Calculated properties

Q: What does PBEsol give for a neutral In self-interstitial (In_i) in AlGa4In3Sb8 (Pm) (32-atom cell, chemical potentials of the pure elements)?
A: The ΔEf is 1.75 eV.

Task: estimate the r²SCAN+SOC result for neutral Au on the Ti site (Au_Ti) (8-fold site) in AlInAu2Pd2Ti2 (P-4m2) (32-atom cell, chemical potentials of the pure elements).
Answer: ΔEf 1.50 eV

Q: What does r²SCAN+D3(BJ) give for RuV2 (P-3m1)?
A: The DOS within ~0.2 eV of EF is 0.696 states/eV per atom and the average Fermi velocity is 4.448 10⁵ m/s.

Task: estimate the r2SCAN result for Co at the Pt position (Co_Pt) in PtNbSi (Pnma) (substitution level 1/8).
Answer: substitution energy 0.51 eV

Task: estimate the optB88-vdW result for AlPd5Hf (P4/mmm) (remark: doubtful: it includes the strain energy of another functional's geometry).
Answer: formation enthalpy -0.81 eV atom⁻¹

Task: estimate the MACE-MPA-0 (machine-learned potential) result for neutral Co on the Cl site (Co_Cl) (site 1 of 2) in CoSc7Cl12 (R-3) (40-atom cell, chemical potentials of the pure elements).
Answer: ΔEf 5.56 eV

Task: estimate the PET-OMAD-S (machine-learned potential) result for RuZr4 (I4/m).
Answer: wavenumber of the lowest-lying optical phonon at the Brillouin zone centre (negative if imaginary) 66.84 cm⁻¹

Q: What does PBEsol give for the (110) surface of HfPd2Cu (P4/mmm) (7.1 Å film)?
A: The DOS within ~0.2 eV of EF is 0.363 states/eV per atom.

Q: What does r2SCAN give for Zr at the Pb position (Zr_Pb) in rock-salt PbSe (substitution level 1/16) (remark: doubtful)?
A: The substitution energy is -0.58 eV.

Q: What does r2SCAN give for a neutral Mg vacancy (3-fold site) in CaMg2Al2N4 (Cm) (27-atom cell)?
A: The total magnetic moment per cell is 2 Bohr magnetons and the highest spin magnetic moment among all atomic sites is 0.478 Bohr magnetons.

Q: What does HSE06 give for Pb substituting for Ca in orthorhombic CaZrO3 (Pnma) (1 in 8)?
A: The calculated max. energy gap near EF is 4.645 eV and the calculated HOMO-LUMO gap is 4.645 eV.

Task: estimate the r2SCAN result for neutral Fe on the Co site (Fe_Co) in PtCo4Fe3 (I4/mmm) (32-atom host supercell).
Answer: average nearest-neighbor outward relaxation at the defect site 0.008 angstrom and maximum host-atom displacement Δr_max 0.042 angstrom

Q: What does rSCAN give for TaTiGe (P-62m)?
A: The DOS within ~0.4 eV of EF is 0.748 states/eV per atom.

Q: What does HSE06+D3(BJ) give for a sheet of VTe4 (P4/nbm) (2 layers)?
A: The DOS within ~0.2 eV of EF is 0.116 states/eV per atom, the spin polarization ratio near the Fermi energy is 20.57 % and the highest spin magnetic moment among all atomic sites is 2.009 Bohr magnetons.

Q: What does r2SCAN give for a (010)-oriented surface of Ba2SeTe (Pmmn) (6.8 Å thick film)?
A: The surface energy σ is 0.29 J/m^2.

Task: estimate the r²SCAN+rVV10 result for CoRhTi4 (P4/mmm).
Answer: calculated band gap 0.00 eV

Q: What does PBEsol give for Ru at the Fe position (Ru_Fe) in CoFe3Nb2 (R-3m) (substitution level 1/12)?
A: The lattice parameter a is 4.708 angstrom, the c is 11.79 angstrom, the mean distance between the dopant and its 6 nearest neighbours is 2.421 angstrom and the relative change in volume per atom is 1.515 %.

Task: estimate the HSE06 result for CoRu2 (P-3m1).
Answer: calculated band gap 0.00 eV

Q: What does PBEsol give for Au2KCs3P2 (Pm)?
A: The calculated band gap is 0.69 eV.

Q: What does PBEsol give for a (100)-oriented surface of FeLaGe3 (I4mm) (6.5 Å thick film)?
A: The workfunction is 4.01 eV.

Task: estimate the SG4 result for AuPdRhZr (Pmmm).
Answer: DOS within ~0.4 eV of EF 0.344 states/eV per atom

Task: estimate the LDA result for a (100)-oriented surface of FeSb2O6 (P42/mnm) (9.4 Å thick film).
Answer: workfunction 6.07 eV

Task: estimate the BLYP result for GaAlIn6As2Sb6 (Cm) (remark: doubtful: it includes the strain energy of another functional's geometry).
Answer: formation energy referenced to the R3m phases of In3GaAsSb3 and In3AlAsSb3 0.746 meV per atom

Task: estimate the mBEEF result for a (11-20)-oriented surface of InBaGe (P3m1) (6.8 Å thick film).
Answer: workfunction 3.26 eV